DFT results

Bi4Ca2Rh3 (Fmmm, no. 69)
functional: r2SCAN
(ρλ)_max (worst transport axis): 78.9 ×10⁻¹⁶ Ω m²
transport spin polarization P_t: 38 %

OPdZr3 (Cmcm, no. 63)
functional: r2SCAN
(ρλ)_max (worst transport axis): 27.1 ×10⁻¹⁶ Ω m²

Al3Hf2Pt (R-3m, no. 166)
functional: r2SCAN
(ρλ)_max (worst transport axis): 40.2 ×10⁻¹⁶ Ω m²

AgCu2AlSe4 (I-42m)
functional: r2SCAN
(ρλ)_max (worst transport axis): 21.6 ×10⁻¹⁶ Ω m²

Fe4ZnC (C2/c)
functional: r2SCAN
(ρλ)_max (worst transport axis): 17.2 ×10⁻¹⁶ Ω m²
transport spin polarization P_t: 40 %

NiO4P (C2, no. 5)
functional: r2SCAN+U
(ρλ)_max (worst transport axis): 302 ×10⁻¹⁶ Ω m²
transport spin polarization P_t: 100 %

As4HfPd4Zr2 (Pm, no. 6)
functional: r2SCAN
(ρλ)_max (worst transport axis): 272 ×10⁻¹⁶ Ω m²

Ti3CuO (Cmcm)
functional: r2SCAN
(ρλ)_max (worst transport axis): 36.5 ×10⁻¹⁶ Ω m²

YMgCo (C2/m)
functional: r2SCAN
(ρλ)_max (worst transport axis): 45.8 ×10⁻¹⁶ Ω m²

Cu5GaY6 (Cmmm, no. 65)
functional: r2SCAN
(ρλ)_max (worst transport axis): 20.4 ×10⁻¹⁶ Ω m²

Ba12IrPd6 (R-3, no. 148)
functional: r2SCAN
(ρλ)_max (worst transport axis): 47.2 ×10⁻¹⁶ Ω m²

Ga2MnY (Cmcm, no. 63)
functional: r2SCAN
(ρλ)_max (worst transport axis): 24.6 ×10⁻¹⁶ Ω m²
transport spin polarization P_t: 0.0 %

Au2Bi5Ca4 (P2/m, no. 10)
functional: r2SCAN+rVV10
(ρλ)_max (worst transport axis): 39.3 ×10⁻¹⁶ Ω m²

Ba2GeIn (Amm2, no. 38)
functional: r2SCAN
(ρλ)_max (worst transport axis): 190 ×10⁻¹⁶ Ω m²
transport spin polarization P_t: 7 %

CoFeNi2 (I4/mmm, no. 139)
functional: r2SCAN
(ρλ)_max (worst transport axis): 9.23 ×10⁻¹⁶ Ω m²
transport spin polarization P_t: 60 %

Ca2IrPtZn (Imm2, no. 44)
functional: r2SCAN
(ρλ)_max (worst transport axis): 28.6 ×10⁻¹⁶ Ω m²

AlPt2Y2 (Immm, no. 71)
functional: r2SCAN
(ρλ)_max (worst transport axis): 35.3 ×10⁻¹⁶ Ω m²

Pt6SiSnSr2 (C2/m, no. 12)
functional: r2SCAN
(ρλ)_max (worst transport axis): 36.3 ×10⁻¹⁶ Ω m²

TaNiPtCu (I-4m2)
functional: r2SCAN
(ρλ)_max (worst transport axis): 46.4 ×10⁻¹⁶ Ω m²

AgGe2PdSr (I-4m2, no. 119)
functional: r2SCAN
(ρλ)_max (worst transport axis): 15.2 ×10⁻¹⁶ Ω m²

AuGeTe (Pmn21)
functional: r2SCAN+rVV10
(ρλ)_max (worst transport axis): 109 ×10⁻¹⁶ Ω m²

MgNSc3 (Pm, no. 6)
functional: r2SCAN
(ρλ)_max (worst transport axis): 81.2 ×10⁻¹⁶ Ω m²
transport spin polarization P_t: -41 %

InTe8Ti5 (C2/m, no. 12)
functional: r2SCAN+rVV10
(ρλ)_max (worst transport axis): 313 ×10⁻¹⁶ Ω m²
transport spin polarization P_t: -4 %

Au5Ca4Sn3 (Cm, no. 8)
functional: r2SCAN
(ρλ)_max (worst transport axis): 92.2 ×10⁻¹⁶ Ω m²

Mg5Pd4In4 (I4/m)
functional: r2SCAN
(ρλ)_max (worst transport axis): 19.9 ×10⁻¹⁶ Ω m²

TiNb7 (I4/mmm)
functional: r2SCAN
(ρλ)_max (worst transport axis): 6.95 ×10⁻¹⁶ Ω m²

AgAuTe2 (C2/m, no. 12)
functional: r2SCAN+rVV10
(ρλ)_max (worst transport axis): 34.7 ×10⁻¹⁶ Ω m²

ReGa3 (P42/mnm)
functional: r2SCAN
(ρλ)_max (worst transport axis): 32.1 ×10⁻¹⁶ Ω m²

Ti3NiIr2ZnAl2 (Amm2)
functional: r2SCAN
(ρλ)_max (worst transport axis): 46.1 ×10⁻¹⁶ Ω m²

NiPdPt2 (P4/mmm, no. 123)
functional: r2SCAN
(ρλ)_max (worst transport axis): 8.99 ×10⁻¹⁶ Ω m²
transport spin polarization P_t: 10 %

HfRuGa (P-62m)
functional: r2SCAN
(ρλ)_max (worst transport axis): 52.0 ×10⁻¹⁶ Ω m²

Al2GaPd8 (Immm, no. 71)
functional: r2SCAN
(ρλ)_max (worst transport axis): 19.9 ×10⁻¹⁶ Ω m²